Calculated properties

HSE06 run on V_O defect in the interface region of a-HfO2 on a-In2O3, 6.5 Å from interface 1 in a-In2O3, coordinated by 4 In (remark: one site in one model; one charge is only metastable; the glass itself may hold the carrier; a lower structure may be missing; this method missed its lab check) finished: ε(+2/0) − E_VBM, a-In2O3 = 2.49 eV, trap depth below the conduction band of amorphous In2O3, +2/0 transition = -0.46 eV, ε(+2/0) − E_VBM, a-HfO2 = 2.69 eV, trap depth below the conduction band of amorphous HfO2, +2/0 transition = 2.86 eV